Calculated properties

At the DFT (LDA) level, a bilayer of WSiGeN4 (N-Ge-N-W-N-Si-N from the bottom) on WSiGeN4 (N-Si-N-W-N-Ge-N from the bottom) in AbBcBbA BcCaCcB stacking (stacking written from the bottom layer up, anion sites capitalized) (remark: not checked against measurements) shows an interlayer gap Δz between the interfacial atomic planes of 2.861 angstrom, a potential step (top vacuum minus bottom vacuum) of 92.6 mV, an ω_shear (rigid layers) of 14.3 1/cm, an interlayer breathing frequency ω_LB in the rigid-layer model of 22.9 1/cm and a change in average atomic-site electrostatic potential from the bottom layer to the top layer of 91.1 mV.
According to RPBE, an isolated Co adatom on Pt(111) covered with 0.25 ML of C (remark: the same calculation in r2SCAN+rVV10 missed its lab check on metal adatoms; the added element's arrangement is assumed) has an adatom adsorption energy E_ads (gas-phase atom as zero, negative if bound) of -3.356 eV.
According to DFT (r2SCAN), an O atom (bonded to 1 In and 3 Zn at 1.96 to 2.19 Å) in amorphous oxide with a metal composition of In:Ga:Zn = 2:1:2 (defect-free, melt-quenched sample 5) (remark: such values missed their lab check; a learned potential made the glass) has a nuclear quadrupole coupling constant C_Q of ¹⁷O of -3.11 MHz and a quadrupole asymmetry parameter η of 0.21.
According to PBE0-D3(BJ) on r2SCAN+rVV10 geometries, the reaction Si-O + HCl → Si-Cl + H-O of one molecule with one Si-O bond in amorphous Si4O5N2 (at one 1.63 Å bond picked for a low transition state, with the attacked Si bonded to 3 O and 1 N, and the leaving O to 2 Si at an angle of 131° to the bond) (remark: not checked against measurements; a learned potential made the glass) has an insertion energy of the intact molecule from the gas phase to a site beside the bond in the empty glass of -0.44 eV.
According to r2SCAN+rVV10, HNMe2 adsorbed on TiN(111), with a full layer of F in the places of the next N (coverage 1.08 per nm², intact) (remark: an idealized termination) has a surface deformation energy of 0.08 eV, a molecular deformation energy on adsorption of 0.00 eV, an interaction energy between the deformed adsorbate and the deformed surface of -0.44 eV and an E_ads,nl (nonlocal dispersion part of the adsorption energy) of -0.26 eV.
According to PBE0-D3(BJ)//ωB97X-D3(BJ), gaseous CuCl (name: copper monochloride) has an AEA of 1.39 eV.
According to HISS, carbon at the nitrogen position (C(N)) in sinoite (Si2N2O) (spin state with total moment 1 μB for defect charge 0 and 0 μB for defect charge -1) (remark: this method missed its lab check) has a (0/1-) charge transition level above the VBM of 3.27 eV and a (0/1-) charge transition level below the CBM of 4.16 eV.
At the HSE06-D3(BJ)//r2SCAN+rVV10 level, the etch step (*O)SiF2(CH3) + HF(g) + H2O(g) → *OH + H2O(g) + SiF3(CH3)(g) (HF breaking the last Si-O back bond, with H2O as the proton's relay) on SiO2(101) surface in the α-cristobalite phase with a silanol number of 4.9 OH/nm² (single silanols) (in-plane cell area of 1.63 nm²) shows a calculated HOMO–LUMO gap of the thin slab before the step, including surface states of 7.76 eV, a slab valence band maximum (VBM) including surface states, relative to vacuum, before reaction of -9.05 eV, a position of the slab's lowest empty level prior to reaction, with the vacuum level set to zero of -1.29 eV, a calculated HOMO–LUMO gap of the thin slab at the transition state, including surface states of 7.64 eV, a calculated thin-slab E_gap incl. surface states after reaction and desorption of any volatile product of 7.62 eV and a slab HOMO energy vs. vacuum after reaction, with any gas-phase product removed of -9.01 eV.